| formula | space group | functional | ⟨V_Bader⟩(Eu) [Å^3] | ⟨V_Bader⟩(Ag) [Å^3] | ⟨V_Bader⟩(Bi) [Å^3] |
|---|---|---|---|---|---|
| hexagonal EuAgBi | P63/mmc | r²SCAN+rVV10 | 22.0 | 24.8 | 36.6 |